We ran r2SCAN+rVV10 on the (0 1 0) surface of FeCoB2 [Amm2] (8.6 Å slab) (remark: doubtful) and found that its WF is 4.60 eV.